{"compound": "Cu₄MoTi₅", "space_group": "P4/mmm, No. 123", "method": "MACE-MPA-0 (machine-learned potential)", "bulk elastic modulus [GPa]": 124}
{"compound": "As₃In₅PSb", "space_group": "Imm2, No. 44", "method": "DFT-r2SCAN", "bulk elastic modulus [GPa]": 56}
{"compound": "BeMgO2", "space_group": "I-42d", "method": "DFT-r2SCAN", "bulk elastic modulus [GPa]": 165}
{"compound": "AgPd₂", "space_group": "I4/mmm, No. 139", "method": "PET-OMat-S (machine-learned potential)", "bulk elastic modulus [GPa]": 135}
{"compound": "Co₂Ga₃Mg₂", "space_group": "C2/m, No. 12", "method": "SevenNet-l3i5 (machine-learned potential)", "bulk elastic modulus [GPa]": 87}
{"compound": "AsIn₂P", "space_group": "P4/mmm, No. 123", "method": "PET-MAD-S 1.6 (machine-learned potential)", "bulk elastic modulus [GPa]": 70}
{"compound": "IrSiZr", "space_group": "Pnma, No. 62", "method": "PET-MAD-S 1.6 (machine-learned potential)", "bulk elastic modulus [GPa]": 169}
{"compound": "NbCo3Al2", "space_group": "P4/mmm", "method": "SevenNet-0 (machine-learned potential)", "bulk elastic modulus [GPa]": 197}
{"compound": "CoSc₅", "space_group": "C2/m, No. 12", "method": "PET-OMat-S (machine-learned potential)", "bulk elastic modulus [GPa]": 57}
{"compound": "Ca₃O₆Se", "space_group": "R3̄, No. 148", "method": "WC", "bulk elastic modulus [GPa]": 113}
{"compound": "Ta2MnIr2NiZn2", "space_group": "P-4m2", "method": "PET-OMat-S (machine-learned potential)", "bulk elastic modulus [GPa]": 216}
{"compound": "MoPd₇", "space_group": "I4/mmm, No. 139", "method": "DFT-HSE06", "bulk elastic modulus [GPa]": 194}
{"compound": "TiMnPd6", "space_group": "P4/mmm", "method": "DFT (LDA)", "bulk elastic modulus [GPa]": 214}
{"compound": "Cu₂Ge₄La₃", "space_group": "C2/m, No. 12", "method": "MACE-MPA-0 (machine-learned potential)", "bulk elastic modulus [GPa]": 68}
{"compound": "Au₅Pd₄", "space_group": "C2/m, No. 12", "method": "PET-MAD-S 1.6 (machine-learned potential)", "bulk elastic modulus [GPa]": 134}
{"compound": "Al₅AuMoNb", "space_group": "Pmm2, No. 25", "method": "PET-OMAD-S (machine-learned potential)", "bulk elastic modulus [GPa]": 137}
{"compound": "C₂SeSnZr₄", "space_group": "P6̄m2, No. 187", "method": "DFT-PBEsol", "bulk elastic modulus [GPa]": 148}
{"compound": "AgSbTe₂", "space_group": "Amm2, No. 38", "method": "WC", "bulk elastic modulus [GPa]": 66, "experiment": "AgSbTe2 (Fm-3m): bulk modulus = 45 GPa"}
{"compound": "SnAg2SbBi2", "space_group": "Cm", "method": "DFT-PBEsol", "bulk elastic modulus [GPa]": 67}
{"compound": "Zr4PbC2Se", "space_group": "P-6m2", "system": "on the lattice of Zr4SnC2Se", "method": "MACE-MPA-0 (machine-learned potential)", "bulk elastic modulus [GPa]": 153}
{"compound": "Cs4Mg2SnSi", "space_group": "Amm2", "method": "PET-OMat-S (machine-learned potential)", "bulk elastic modulus [GPa]": 11}
{"compound": "L12 Pd₃Ti", "space_group": "Pm3̄m, No. 221", "method": "DFT-HSE06", "bulk elastic modulus [GPa]": 199}
{"compound": "AsCuSr", "space_group": "P4/nmm, No. 129", "method": "SevenNet-0 (machine-learned potential)", "bulk elastic modulus [GPa]": 49}
{"compound": "Pb₂S₄SnZn", "space_group": "C2/m, No. 12", "method": "DFT-r2SCAN", "remark": "doubtful: it relaxed to a cell whose proportions differ from the given one's by over 8%", "bulk elastic modulus [GPa]": 30}
{"compound": "Br₄Cs₂Mn", "space_group": "I4/mmm, No. 139", "method": "DFT-r2SCAN", "remark": "not the ground state", "bulk elastic modulus [GPa]": 18}
{"compound": "Mn₅Pt", "space_group": "P6̄2m, No. 189", "method": "DFT-r2SCAN", "bulk elastic modulus [GPa]": 308}
{"compound": "CdI₂O₂Pb₂", "space_group": "C2/m, No. 12", "method": "r2SCAN+rVV10", "bulk elastic modulus [GPa]": 33}
{"compound": "Fr₄P₂Zn", "space_group": "R3̄m, No. 166", "system": "on the lattice of Fr4CdP2", "method": "PET-MAD-S 1.6 (machine-learned potential)", "bulk elastic modulus [GPa]": 16}
{"compound": "Co₂Ni₅Pt₄", "space_group": "Cm, No. 8", "method": "MACE-MPA-0 (machine-learned potential)", "bulk elastic modulus [GPa]": 218}
{"compound": "MgZrN2", "space_group": "P3m1", "method": "DFT-r2SCAN", "bulk elastic modulus [GPa]": 177}
{"compound": "Al₂FeInRh₄", "space_group": "P4/mmm, No. 123", "method": "MACE-MPA-0 (machine-learned potential)", "remark": "not the ground state", "bulk elastic modulus [GPa]": 191}
{"compound": "C₁₈Cl₁₂", "space_group": "C2/c, No. 15", "method": "PET-MAD-S 1.6+D3(BJ) (machine-learned potential)", "bulk elastic modulus [GPa]": 7}